## low-cristobalite SiO2(101) (single-silanol coverage: 4.9 nm⁻²), band of the Si-O stretch of O bonded to Ru and Si (one mode per cell) at the reacting site after the step O-Ru(C5H5)* + H2O + H2O → O-Ru(OH)* + CpH + H2O (earlier: RuCp2 binds at O-H and loses Cp as CpH), cell area 1.6 nm²
r²SCAN+rVV10 results
remark: not checked against measurements; the product may have lower forms
IR intensity per cell with the field normal to the surface: 240 km/mol